DFT results

| Crystal | Symmetry | System | Functional | Remark | Result | measured |
|---|---|---|---|---|---|---|
| CuZr | Pm-3m, cubic | - | r2SCAN | - | C44 46.24 GPa | - |
| Fe7Mn | P-6m2 | - | MEAM (force field) | - | C44 38.88 GPa; Voigt-Reuss-Hill Poisson ratio ν_VRH 0.379; longitudinal wave velocity of the polycrystalline aggregate 5.400 km/s; polycrystalline shear wave velocity 2.387 km/s; Debye temperature derived from elastic moduli 352.0 K | - |
| FeAl3 | Pm-3m, cubic | - | PBE | doubtful | C44 86.99 GPa; Voigt-Reuss-Hill Poisson ratio ν_VRH 0.279; longitudinal wave velocity of the polycrystalline aggregate 7.291 km/s; polycrystalline shear wave velocity 4.035 km/s; Debye temperature derived from elastic moduli 558.8 K | - |
| rock-salt titanium nitride | Fm-3m, cubic | - | revPBE | - | C44 161.9 GPa | C44 163 GPa (cubic) |
| Zn3Zr | Pm-3m, cubic | - | r2SCAN | - | C44 78.34 GPa; Voigt-Reuss-Hill Poisson ratio ν_VRH 0.300; longitudinal wave velocity of the polycrystalline aggregate 4.864 km/s; polycrystalline shear wave velocity 2.601 km/s; Debye temperature derived from elastic moduli 340.1 K | - |
| bct tin | I4/mmm, tetragonal | - | r2SCAN | - | C44 19.56 GPa | - |
| SnGeSi4 | P3m1, trigonal | - | PET-MAD-S 1.6 (machine-learned potential) | - | C44 37.38 GPa; Voigt-Reuss-Hill Poisson ratio ν_VRH 0.260; empirical-model Hv 6.344 GPa; longitudinal wave velocity of the polycrystalline aggregate 5.928 km/s; polycrystalline shear wave velocity 3.378 km/s; Debye temperature derived from elastic moduli 394.1 K | - |
| ScMg | Pm-3m, cubic | constrained to the MgAg lattice | PBEsol | - | C44 74.45 GPa; polarization-averaged intraband plasma energy 4.357 eV; mean ρ0 × λ over crystal directions 8.766 10⁻¹⁶ Ω m²; Voigt-Reuss-Hill Poisson ratio ν_VRH 0.357 | - |